Computed values

[transition-state theory on rev-vdW-DF2//r2SCAN+rVV10] amorphous SiO2 with 4.1 OH per nm², etch step (*O)3SiF + HF(g) → (*O)2SiF2 + *OH (HF breaking the Si-O back bond, with a neighbouring group of the surface as the proton's relay), at a site where one Si atom starts bonded to F at 1.59, O at 1.60, O at 1.63, O at 1.63 Å, 1.45 nm² cell (remark: r2SCAN+rVV10 missed its lab check on barriers; one patch of a glass that a learned potential made; one site of one small amorphous model; the reference surface relaxed to a lower form; the surface is metastable, as it has a lower form): log10 of the rate per vacant site in s⁻¹ for barrier crossing from the gas phase, 1 Torr and 25 °C = -17.0, log10 of the rate per vacant site in s⁻¹ for barrier crossing from the gas phase, 1 Torr and 250 °C = -9.0, log10 of the rate per vacant site in s⁻¹ for barrier crossing from the gas phase, 1 Torr and 600 °C = -4.7, log10(k/s⁻¹) from the adsorbed state at 25 °C = -15.6, log10(k/s⁻¹) from the adsorbed state at 250 °C = -3.7, log10(k/s⁻¹) from the adsorbed state at 600 °C = 2.6